First-principles data

When Sb<sub>4</sub>As<sub>2</sub>TeS<sub>3</sub> (Cm) (+1.6% uniaxial strain along [010], other dimensions held) is calculated with r2SCAN+D3(BJ), the strain energy is 1.741 meV per atom and the axial stress under uniaxial loading (tensile positive) is 1.378 GPa.